tetragonal IrS2 (P42/mnm) by GGA-PBE => density of states within about 0.2 eV of the Fermi level 0.942 states/eV per atom
3R-CaSi2 (R-3m), -2.4% uniaxial strain along [11-20] by GGA-PBEsol => density of states within about 0.2 eV of the Fermi level 0.245 states/eV per atom, mean Fermi velocity 4.111 10⁵ m/s, Drude plasma energy (mean over directions) 2.494 eV, resistivity times mean free path, ρλ (mean over directions) 37.86 10⁻¹⁶ Ω m², energy relative to the unstrained cell 4.782 meV/atom, uniaxial stress, positive in tension -3.030 GPa
hexagonal TiTaN2 (P-6m2), fixed HfTaN2 cell by r2SCAN meta-GGA => density of states within about 0.2 eV of the Fermi level 0.486 states/eV per atom, mean Fermi velocity 3.440 10⁵ m/s, Drude plasma energy (mean over directions) 3.938 eV, Drude plasma energy (in the basal plane) 3.166 eV, Drude plasma energy (along c) 5.146 eV, resistivity times mean free path, ρλ (mean over directions) 12.62 10⁻¹⁶ Ω m²
fluorite-type PtAl2 (Fm-3m), on the lattice of PtGa2 by r2SCAN meta-GGA => density of states within about 0.2 eV of the Fermi level 0.377 states/eV per atom, mean Fermi velocity 10.38 10⁵ m/s, Drude plasma energy (mean over directions) 8.088 eV, resistivity times mean free path, ρλ (mean over directions) 8.316 10⁻¹⁶ Ω m²
tetragonal Ti2ZrC3 (I4/mmm) by GGA-PBEsol => density of states within about 0.2 eV of the Fermi level 0.142 states/eV per atom, Drude plasma energy (mean over directions) 2.834 eV, Drude plasma energy (along c) 2.952 eV, resistivity times mean free path, ρλ (mean over directions) 33.25 10⁻¹⁶ Ω m², resistivity times mean free path, ρλ (in the basal plane) 34.10 10⁻¹⁶ Ω m², resistivity times mean free path, ρλ (along c) 31.66 10⁻¹⁶ Ω m²
bcc Ba, at 3 gigapascals by PBEsol+SOC => density of states within about 0.2 eV of the Fermi level 1.313 states/eV per atom, mean Fermi velocity 4.131 10⁵ m/s
tetragonal Ti2CuAl (P4/mmm) by r2SCAN meta-GGA => density of states within about 0.2 eV of the Fermi level 0.849 states/eV per atom, mean Fermi velocity 2.724 10⁵ m/s, shear modulus (Hill average) 59.34 GPa, Young's modulus (Hill average) 154.5 GPa, elastic constant C11 172.1 GPa, elastic constant C12 100.3 GPa
trigonal ordered Hf0.5Ti1.5AlC (P3m1) by r2SCAN meta-GGA => density of states within about 0.2 eV of the Fermi level 0.327 states/eV per atom, shear modulus (Hill average) 119.0 GPa, Young's modulus (Hill average) 279.9 GPa, elastic constant C11 313.9 GPa, elastic constant C12 64.24 GPa, elastic constant C13 64.76 GPa
tetragonal RuAl2 (P4/mmm) by WC => density of states within about 0.2 eV of the Fermi level 0.370 states/eV per atom, mean Fermi velocity 8.126 10⁵ m/s
B2 NiAl (Pm-3m) by SCAN => density of states within about 0.2 eV of the Fermi level 0.398 states/eV per atom, mean Fermi velocity 7.253 10⁵ m/s
cubic ordered Ta0.5Nb0.5Mo (Fm-3m) by r2SCAN meta-GGA => density of states within about 0.2 eV of the Fermi level 0.583 states/eV per atom, mean Fermi velocity 7.974 10⁵ m/s, shear modulus (Hill average) 78.66 GPa, Young's modulus (Hill average) 212.1 GPa, elastic constant C11 392.6 GPa, elastic constant C12 153.1 GPa
hcp Mg (P63/mmc), (0001) in-plane biaxial strain of +3% by GGA-PBE => density of states within about 0.2 eV of the Fermi level 0.439 states/eV per atom, mean Fermi velocity 9.292 10⁵ m/s, Drude plasma energy (mean over directions) 7.545 eV, Drude plasma energy (in the basal plane) 7.514 eV, Drude plasma energy (along c) 7.606 eV, resistivity times mean free path, ρλ (mean over directions) 9.942 10⁻¹⁶ Ω m²